HSE12s gives orthorhombic URe2 (biaxial ε∥ = +2%, (001) plane) a theoretical band gap of 0.00 eV. DFT (PBEsol) gives trigonal RbCrTeO6 (space group P312) a formation energy from the elements of -1.54 eV/atom. MS-PBEl predicts that niggliite (PtSn) (sheared by +3.6% between the [11-20] and [1-100] axes) has a DOS near EF (about ±0.2 eV) of 0.351 states/eV per atom, an average Fermi velocity of 10.08 10⁵ m/s, an elastic strain energy of 1.416 meV per atom and a σ_shear of 1.018 GPa. rev-vdW-DF2 predicts that beta-TeO2 (space group Pbca) has an electron effective mass of 0.50 m_e. r2SCAN meta-GGA predicts that rhombohedral COS (space group R3m) has a theoretical smallest valence-to-conduction band gap at the same k-point of 5.245 eV. r2SCAN-L gives cubic V3IrN (space group Pm-3m) (cell parameters taken from Fe3IrN) a DOS near EF (about ±0.2 eV) of 0.704 states/eV per atom. DFT (PBEsol) gives Sc2Pt6B (space group Fm-3m) a cell volume per atom of 15.0 A^3/atom. r2SCAN+SOC gives orthorhombic Y2TiHf3Ir6 (space group Immm) a cell volume per atom of 17.7 A^3/atom. CAM-B3LYP gives C22H18N4O6S2 (space group P21/c) (remark: doubtful: the k-mesh, or the interpolation on it, may be too coarse) a theoretical smallest valence-to-conduction band gap at the same k-point of 4.512 eV. HSE06 hybrid DFT gives Ag2MnWO6 (space group R3) an onset of the high-absorption region (α ≥ 10/μm) of 2.877 eV, a power reflection coefficient at 589 nm of 21.27 %, a refractive index n (λ = 589 nm) of 2.712, an absorption index k at 589 nm of 0.000, a refractive index n (λ = 193 nm) of 1.784 and an absorption index k at 193 nm of 1.294. MACE-MPA-0 (machine-learned potential) predicts that rhombohedral MgInGaSiO6 (space group R3) has a bulk elastic modulus of 169 GPa. DFT (PBEsol) gives monoclinic V2Hf2O7 (space group C2/m) a net spin moment of 0.36 μB per atom. rVV10 gives CO2 (space group P42/mnm) an electron effective mass of 0.71 m_e. r2SCAN meta-GGA gives rhombohedral Pb3CdSe2Te2 (space group R-3m) (cell parameters taken from Pb3ZnSe2Te2) a theoretical band gap of 0.67 eV. HSEsol predicts that rhombohedral Ir3Co4 (space group R3m) (uniaxially strained by +2% along [1-100]) has a net spin moment of 1.23 μB per atom. DFT (PBEsol) predicts that trigonal RaMnTeO6 (space group P312) (at 2 GPa) has a cell volume per atom of 14.7 A^3/atom.